{"compound": "Sr3ReO6", "space_group": "I4/m", "method": "MACE-MPA-0 (machine-learned potential)", "volume per atom [Å³ per atom]": 15.1}